Simulation summary

* Y3InN4 (R-3m, #166), -1.6% uniaxial strain along [0001]: PBEsol cell volume per atom 13.7 Å3/atom
* cubic perovskite PbTiO3: PBE density 8.050 g/cm³, average nearest-neighbor distance ⟨d_NN⟩ 2.149 Å, lattice parameter a 3.969 Å, shortest Pb nearest-neighbor distance 2.806 Å; vs observed: a = 3.96 Å (cubic perovskite); PbTiO3 (P4mm): density 7.9 g/cm³ (single crystal)
* Au2PdSn3 (P-3m1, #164): PBEsol density 11.07 g/cm³, average nearest-neighbor distance ⟨d_NN⟩ 2.766 Å, lattice parameter a 4.207 Å, c lattice constant 16.76 Å, average distance from the Pd site to its 8 nearest neighbors 2.749 Å
* CrFe4 (C2/m), +2.4% uniaxial strain along [001]: MACE-MPA-0 (machine-learned potential) E_strain 5.935 meV per atom, σ (uniaxial, tension positive) 6.615 GPa